{"compound": "two-atom system of uncharged Te and Xe in free space", "system": "energies in the center-of-mass system, classical scattering by the repulsive branch of the lowest state identified", "method": "scalar-relativistic r²SCAN", "remark": "not checked against measurements", "elastic momentum-transfer cross section Qm at 100 eV [Å²]": 6.34, "elastic momentum-transfer cross section Qm at 300 eV [Å²]": 3.94, "elastic momentum-transfer cross section Qm at 1000 eV [Å²]": 2.18, "elastic momentum-transfer cross section Qm at 3000 eV [Å²]": 1.15}
{"compound": "two-atom system of uncharged Li and Pd in free space", "system": "lowest-energy electronic solution found, head-on encounter, energy as ECM", "method": "scalar-relativistic r²SCAN", "remark": "not checked against measurements", "r_min(E = 1000 eV) [Å]": 0.3231, "r_min(E = 3000 eV) [Å]": 0.1904}
{"compound": "alpha-Si3N4", "space_group": "P31c, No. 159", "system": "N-site B (B_N), Wyckoff 2a site, 3-fold coordinated by Si, mean neighbour distance 1.73 Å", "method": "HSE06 hybrid DFT", "nearest-neighbour B–Si distance, charge state -2 [Å]": 1.78, "off-centre displacement of the B atom at charge -2 [Å]": 0.04}
{"compound": "rutile TiO2 with 1 Mg_Ti and 1 V_O per 8-f.u. cell", "system": "lowest-energy config. found, stress = 0, SG Cm, ideal rutile axes, a ≤ b", "method": "r²SCAN+rVV10", "remark": "not checked against measurements; undoped rutile TiO2 comes out much too soft; includes local shifts around the defects", "average polar displacement of Ti along a [Å]": 0.000, "average b-axis polar displacement of titanium atoms [Å]": 0.000, "mean Ti polar displacement along the c axis [Å]": 0.090, "polarization estimated from nominal ionic charges [μC/cm2]": 14.5}
{"compound": "two-atom system of uncharged Se and Rh in free space", "system": "energies in the center-of-mass system, classical scattering by the repulsive branch of the lowest state identified", "method": "scalar-relativistic PBE0", "remark": "not checked against measurements", "elastic momentum-transfer cross section Qm at 100 eV [Å²]": 4.41, "elastic momentum-transfer cross section Qm at 300 eV [Å²]": 2.90, "elastic momentum-transfer cross section Qm at 1000 eV [Å²]": 1.59, "elastic momentum-transfer cross section Qm at 3000 eV [Å²]": 0.837}
{"compound": "the asymmetric 33° grain boundary (-7 7 -2)/(-5 5 -6) in θ-CuAl2", "method": "r2SCAN meta-GGA", "remark": "may depend on the cell's size", "excess volume divided by interface area, δV [Å]": 0.15, "shortest Al-Al contact [Å]": 2.60, "minimum Al-Cu distance [Å]": 2.37, "shortest Cu-Cu contact [Å]": 2.38}
{"compound": "a-SiO2 with a surface OH coverage of 4.1 per nm²", "system": "Hf(NO3)4 adsorbed, 1.45 nm² supercell, gas pressure 10 Pa", "method": "transition-state theory on rev-vdW-DF2//r²SCAN+rVV10", "remark": "not checked against measurements; one patch of a glass that a learned potential made; the slab has a lower form", "lg θeq for molecular adsorption at 250 °C, with no reactions considered": -4.9}
{"compound": "gaseous Ir(MeCp)(C4H6)", "system": "name: (butadiene)(methylcyclopentadienyl)iridium", "method": "ωB97M-V//ωB97X-D3(BJ)", "remark": "the ion is at best metastable", "Ir(5d) character of the attached electron's orbital in the anion's rearranged structure [%]": 52, "C(2p) character of the attached electron's orbital in the anion's rearranged structure [%]": 34, "Ir(6s) character of the attached electron's orbital in the anion's rearranged structure [%]": 5, "root-mean-square (RMS) radius of the attached electron's orbital in the structurally rearranged anion [Å]": 1.9}
{"compound": "an isolated pair of neutral Cl and Ru atoms", "system": "lowest electronic state found", "method": "scalar-relativistic r²SCAN", "ε_HOMO(R = 0.25 Å) [eV]": -5.57, "ε_HOMO(R = 0.3 Å) [eV]": -5.25, "ε_HOMO(R = 0.35 Å) [eV]": -5.91, "ε_HOMO(R = 0.4 Å) [eV]": -5.41, "ε_HOMO(R = 0.45 Å) [eV]": -5.59, "ε_HOMO(R = 0.5 Å) [eV]": -5.81}
{"compound": "amorphous In-Ga-Zn-O (In:Ga:Zn = 1:3:2)", "system": "Ga atom (bonded to 4 O at 1.83 to 1.91 Å), pristine, quenched model 2", "method": "r²SCAN with semicore states", "remark": "such values missed their lab check; a learned potential made the glass", "C_Q(⁷¹Ga) [MHz]": -15.9}
{"compound": "Cu", "space_group": "Fm-3m, No. 225", "system": "Sb substituting for Cu at an intrinsic stacking fault (ISF) on (111)", "method": "PBEsol on r²SCAN geometries", "remark": "not checked against measurements", "E_seg at the site nearest the fault plane, negative for binding [eV]": -0.144}
{"compound": "amorphous In-Ga-Zn-O (In:Ga:Zn = 4:1:1)", "system": "O atom (neighbours Ga at 1.83 Å (which has 5 O), In at 2.09 Å (6 O), In at 2.18 Å (5 O)), quenched structure 3, no defects, broadening of 1 eV, energy axis shifted so the ZnO peak matches experiment", "method": "LAK with a full core hole on r²SCAN geometries", "remark": "not checked against measurements; a learned potential made the glass", "O K-edge absorption cross section at the 1st of 3 peaks [Mb]": 0.80, "σ_abs at O K-edge peak 2 of 3 [Mb]": 0.99, "O K-edge XANES intensity at the top of peak 3 of 3 (as a cross section) [Mb]": 0.32}
{"compound": "gaseous GaCl2(OiPr)", "system": "name: dichloro(isopropoxo)gallium", "method": "binary-encounter-Bethe (BEB) theory on Hartree-Fock orbitals with an ωB97M-V threshold", "remark": "not checked against measurements", "total electron impact ionisation cross-section at 100 eV [Å²]": 17.1, "total electron impact ionisation cross-section at 200 eV [Å²]": 13.9, "total electron impact ionisation cross-section at 500 eV [Å²]": 8.39, "total electron impact ionisation cross-section at 1000 eV [Å²]": 5.18}
{"compound": "gas-phase dissociative ionization e⁻ + SiF3(OiPr) → SiF2(OiPr) + F⁺ + 2 e⁻", "method": "ωB97M-V//ωB97X-D3(BJ)", "remark": "not checked against measurements", "thermodynamic threshold (T = 0 K) [eV]": 24.49}
{"compound": "the 180° domain wall on (100) in polar orthorhombic (Pca21) ZrO2", "system": "with the tetragonal pattern kept and the polar layers shifted by half a cell, strained across the polar axis by 0% along a and +3% along b", "method": "LDA on r²SCAN+rVV10 geometries", "remark": "not checked against measurements", "domain wall formation energy per unit area [mJ/m²]": 365.6}
{"compound": "Mo5 cluster on Pt(111)", "system": "most stable configuration found, no reaction with the surface", "method": "RPBE", "remark": "the same calculation in r2SCAN+rVV10 missed its lab check; rests on an intact structure that is metastable against reacting with the surface", "cluster binding energy per atom vs. separated adatoms on the surface (positive = bound) [eV]": 0.38, "adatom detachment energy (one atom, final state an isolated adatom) [eV]": 0.26, "E/atom above the bulk metal [eV]": 0.96, "Eb = (E_slab + n E_atom − E_cluster/slab)/n [eV]": 4.69, "dissociation energy into adsorbed 3-atom and 2-atom clusters [eV]": 0.56}